Within rev-vdW-DF2, a neutral vacant Cu site (16-fold site) in cubic Sc-Cu compound ScCu5 [F-43m] (48-atom cell, Cu-rich) (remark: doubtful: it includes the strain energy of another functional's geometry) is found to have a defect formation energy of 1.4 eV.
tetragonal Co-Pt-Pd compound Co5Pt3Pd2 [P4/mmm] was studied in EAM (force field), where its shear modulus (Hill average) equals 65.60 GPa, its Young's modulus (Hill average) equals 178.5 GPa, its elastic constant C11 equals 321.1 GPa, its elastic constant C12 equals 140.8 GPa, its elastic constant C13 equals 190.0 GPa and its elastic constant C33 equals 242.4 GPa.
A neutral Pt-on-Ti antisite (site 2 of 2) in tetragonal Pt4Ti4GeSi3 [I-42m] (24-atom cell) was studied in HSE, where its calculated widest gap near the Fermi level equals 0.561 eV and its calculated gap between filled and empty levels equals 0.291 eV.
a tetragonal Ir-Pt compound Ir3Pt(1 1 0) slab [P4/mmm] (7.7 Å film) was studied in SG4, where its work function equals 5.5 eV.
S at the P position in monoclinic Sn2Be2PAs3 [C2] (1 in 6) was studied in HSE, where its calculated widest gap near the Fermi level equals 1.301 eV and its calculated gap between filled and empty levels equals 0.000 eV.
Within mBEEF, Sb at the In position in chalcopyrite InAgTe2 (1 in 10) (remark: doubtful: it includes the strain energy of another functional's geometry) is found to have a substitution energy of 1.6 eV.
Within r²SCAN, Mn at the Cu position in rhombohedral TaCu3S3Te [R3m] (1 in 12) is found to have a net spin moment of the cell of 4 μB and a largest spin moment on one atom of 3.767 μB.
a monoclinic vanadium phosphide VP4(0 0 1) slab [C2/m] (4.9 Å film) was studied in DFT-LDA, where its density of states within about 0.2 eV of the Fermi level equals 0.835 states/eV per atom.
Within r2SCAN+SOC, La2ScTe2S2 [I4/mmm] is found to have a density of states within about 0.4 eV of the Fermi level of 0.769 states/eV per atom.
Within GGA-PBEsol, Br substituting for S (site 2 of 2) in Zn3S2Se [P-4m2] (1 in 16) is found to have a substitution energy of 1.9 eV.
Within r²SCAN, the (010) surface of IrF4 [Fdd2] (9.5 Å film) is found to have an ionization energy of 7.4 eV.
Within r²SCAN, tetragonal Pt-Pd-Ni compound PtPd4Ni4 [I4/mmm] is found to have a net moment of 0.6 μB/atom.
Within r2SCAN+rVV10, Cd substituting for Si in orthorhombic PtSi [Pnma] (1 in 16) (remark: doubtful: it includes the strain energy of another functional's geometry) is found to have a substitution energy of 0.3 eV.
an orthorhombic Zn4HgS4Se(0 1 0) slab [Imm2] (7.8 Å film) was studied in GGA-PBEsol, where its ionization energy equals 5.6 eV.
Within r2SCAN+SOC, tetragonal Mg-Pd-Au compound Mg2Pd9Au [P4/mmm] is found to have a density of states within about 0.4 eV of the Fermi level of 0.812 states/eV per atom.
Within WC, Al at the Mo position in a sheet of niobium molybdenum sulfide NbMoS4 (under +4% of biaxial strain in its plane, 25% Al) is found to have a density of states within about 0.4 eV of the Fermi level of 0.438 states/eV per atom.